Simulation summary

1. B segregated to the coincidence interface between Ru(0001) and TiN(001), on the highest-compression Ru site, 1 solute per 1.01 nm², 16:11 surface-cell ratio, 4.3° in-plane rotation, TiN under 3.1% and -0.2% strain: r2SCAN meta-GGA (remark: not checked against measurements; an idealized interface, with no sites tried inside the TiN) segregation energy from an interstitial site in bulk Ru (negative if bound) -0.13 eV